DFT results

crystal, symmetry, functional, remark, "E_mix (ref. ZrHf₄Co and ZrTa₄Co, both P4/mmm) [meV/atom]"
ZrHf₃TaCo, Imm2, HSE, doubtful: it includes the strain energy of another functional's geometry, -130.1